LaSbO₄ (C2/c) (at 300 K) was studied in r2SCAN meta-GGA, where its cubic forces at classical thermal displacements percent of harmonic equals 14, its four phonon percent of heat carrying phonons scattering equals 4 and its tunnelling percent of conductivity equals 4.

CdSnAsP (I2₁2₁2₁) (at 300 K) was studied in r2SCAN+rVV10, where its cubic forces at classical thermal displacements percent of harmonic equals 19, its four phonon percent of heat carrying phonons scattering equals 20 and its tunnelling percent of conductivity equals 1.

Within r2SCAN+rVV10, Ga5P3Te3 (Pmm2) (at 300 K) is found to have a cubic forces at classical thermal displacements percent of harmonic of 16, a four phonon percent of heat carrying phonons scattering of 13 and a tunnelling percent of conductivity of 1.

EuSnTeO₆ (P312) (at 600 K) was studied in r2SCAN meta-GGA, where its cubic forces at classical thermal displacements percent of harmonic equals 24, its four phonon percent of heat carrying phonons scattering equals 8 and its tunnelling percent of conductivity equals 11.